First-principles data

1. spinel manganese dioxide, (001) face, 8.0-Å-thick slab: r2SCAN+rVV10 (remark: not the ground state) largest local spin magnetic moment μ_spin 2.669 Bohr magnetons
2. Pb8S3Se4Te in P4/mmm: rev-vdW-DF2 calculated gap between the highest occupied and lowest unoccupied levels 0.148 eV